TaPd2, thin (001)-oriented layer, about 12 Å thick, with Pt for the outermost Pd by TM -> computed E_gap 0.00 eV
CrPdP (space group P-62m) by rev-vdW-DF2+SOC -> average DOS within approximately ±0.2 eV of the Fermi level 0.397 states/eV per atom, maximum local spin moment 3.000 Bohr magnetons, maximum absolute m_orb over all atomic sites 0.018 Bohr magnetons